Simulation summary

Within HSE06, as a correction to r2SCAN, the (0001) surface of trigonal Ag2Hg2PdF18 in P-3, no. 147 is found to have an ionization energy I from DFT-HSE06 of 11.58 eV and a HSE06 electron affinity of 8.80 eV.

The (100) surface of orthorhombic Cs2Lu4MgTe8 in Pmma, no. 51 was studied in HSE06, as a correction to r2SCAN+rVV10, where its ionization energy I from DFT-HSE06 equals 4.95 eV and its EA (HSE06, most stable surface) equals 3.26 eV.